Simulation summary

compound, case, theory, remark, result
"loss of one I atom from adsorbed CH3CH2I to the Ru(0001) surface, leaving C2H5* and I*, at a CO precoverage of 9.8 per nm²", 1.02 nm² surface supercell, rev-vdW-DF2, this method missed its lab check on clean surfaces' barriers; any barrier to entering the layer is left out, transition-state energy relative to the gas-phase reactant -0.69 eV
"conversion of adsorbed 1,3-cyclohexadiene into cyclo[CH2CHCHCHCHCH]* and H* on Rh(111) precovered with 9.9 F/nm²", "1.01 nm² cell, chd: 1,3-cyclohexadiene", rev-vdW-DF2, this method missed its lab check on clean surfaces' barriers; any barrier to entering the layer is left out, transition-state energy relative to the gas-phase reactant -2.53 eV
decomposition of Co(CO)3(NO)* to Co(CO)2(NO)* + CO* on CH3-covered Co/Si-terminated CoSi(100) at 5.1 CH3/nm², 1.17 nm² surface supercell, optB88-vdW//rev-vdW-DF2, "the same calculation in rev-vdW-DF2 missed its lab check on clean surfaces' barriers; the barrier may be too high, as the path starts above the reactants' lowest state; the layer rearranges into a higher form than its reference, and a lower one may exist; any barrier to entering the layer is left out", transition-state energy relative to the gas-phase reactant -1.36 eV
"loss of one O atom from adsorbed HCOOH to the Mo(110) surface, leaving CHOH* and O*, at a CO precoverage of 10.7 per nm²", 1.12 nm² surface supercell, r2SCAN+rVV10//rev-vdW-DF2, the same calculation in rev-vdW-DF2 missed its lab check on clean surfaces' barriers; any barrier to entering the layer is left out, transition-state energy relative to the gas-phase reactant -0.24 eV
reaction Al(CH3CH(CH2)CH3)3* → Al(CH3CH(CH2)CH3)2* + CH3CH(CH2)CH3* on Al/Ni-terminated NiAl(110) precovered with 6.1 Cl per nm², 1.64 nm² surface supercell, r2SCAN+rVV10//rev-vdW-DF2, "the same calculation in rev-vdW-DF2 missed its lab check on clean surfaces' barriers; the saddle has no imaginary mode on a rigid slab; the layer rearranges into a higher form than its reference, and a lower one may exist; the search may have missed a lower arrangement of the layer; the saddle is mainly another motion than the bond's breaking", transition-state energy relative to the gas-phase reactant -0.76 eV
HCOOH* → HCO* + OH* on iridium(111) with a preadsorbed acac layer of 1.9 acac per nm², "1.61 nm² cell, acac: acetylacetonate", RPBE//rev-vdW-DF2, any barrier to entering the layer is left out, transition-state energy relative to the gas-phase reactant 0.60 eV
the reaction Al(CH3)3* → Al(CH3)2* + CH3* on Al-terminated Al3Ta(110) precovered with 8.6 Cl per nm², 1.4 nm² cell, optB88-vdW//rev-vdW-DF2, "the same calculation in rev-vdW-DF2 missed its lab check on clean surfaces' barriers; the layer has a lower arrangement that the search missed; the surface itself rearranges; counts from the reactant's rearranged layer; the top may be too high, as its layer is in a higher form than the reactant's; may include a further rebuilding of the surface; any barrier to entering the layer is left out; only an estimate, as no saddle converged", transition-state energy relative to the gas-phase reactant 0.14 eV
reaction HBr* → Br* + H* on Al-terminated Al3Ti(110) precovered with 8.6 Br per nm², 1.4 nm² surface supercell, RPBE//rev-vdW-DF2, the layer has a lower arrangement that the search missed; the surface itself rearranges; counts from the reactant's rearranged layer; may include a further rebuilding of the surface, "transition-state energy relative to the gas-phase reactant 1.56 eV; ΔEa,app (covered − clean), with gas-phase reference states 1.41 eV"
reaction SiH2I2* → SiHI2* + H* on Ru/Si-terminated CsCl-type RuSi(110) precovered with 12.3 O per nm², 0.97 nm² surface supercell, r2SCAN+rVV10//rev-vdW-DF2, the same calculation in rev-vdW-DF2 missed its lab check on clean surfaces' barriers; the layer has a lower arrangement that the search missed; the surface itself rearranges; counts from the reactant's rearranged layer; the search may have missed a lower arrangement of the layer; may include a further rebuilding of the surface, transition-state energy relative to the gas-phase reactant 0.37 eV